DFT results

We ran PBEsol+D3(BJ) on Ag<sub>3</sub>C<sub>3</sub>N<sub>3</sub>Te<sub>2</sub>S in Cm (remark: doubtful: it includes the strain energy of another functional's geometry) and found that its energy of mixing ΔE<sub>mix</sub> (reference states: AgCNS and AgCNTe, both in space group R3m) is 3.275 meV per atom.